ZrNb2CN2 (P-3m1), (10-10)-oriented surface, 5.5 Å film
functional: DFT (PBEsol)
work function: 4.19 eV

Sc3AgAl3Ge2 (P-62m), (10-10)-oriented surface, 17.5 Å film
functional: r2SCAN+D3(BJ)
work function: 3.26 eV